reactant complex of the gas-phase protolysis Ru(acac)2(CO)2 + N2H4 → Ru(NH2NH)(acac)(CO)2 + Hacac, singlet; Hacac: acetylacetone (enol), acac: acetylacetonate
functional: ωB97X-D3(BJ)
Ru–O separation for the bond that undergoes scission in the reaction: 2.08 Å
Mayer bond order of the Ru–O bond broken in the reaction: 0.43
H–N separation for the bond that undergoes scission in the reaction: 1.03 Å
Mayer bond order of the H–N bond broken in the reaction: 0.93
distance between the Ru and N atoms that become bonded in the reaction: 2.09 Å
Mayer bond order of the new Ru–N bond made by the reaction: 0.70